{"formula": "BC4Sc3", "sg": "Immm", "xc": "DFT-r2SCAN", "density [g/cm³]": 3.87, "energy above competing phases [meV/atom]": 322, "cohesive energy [eV/atom]": 6.37, "states at Fermi level [per eV per atom]": 0.18}
{"formula": "Cs2GeCl6", "sg": "Fm-3m", "xc": "HSEsol", "theoretical least direct gap [eV]": 3.68, "density [g/cm³]": 3.41, "energy above competing phases [meV/atom]": -51, "observed": "density = 3.45 g/cm³ ((NH4)2PtCl6 type, single crystal)"}
{"formula": "NbW3O8", "sg": "P1", "xc": "DFT-r2SCAN", "volume [Å³/atom]": 11.3}
{"formula": "CaIrO4", "sg": "Fdd2", "xc": "DFT-r2SCAN", "density [g/cm³]": 6.55, "cohesive energy [eV/atom]": 4.94}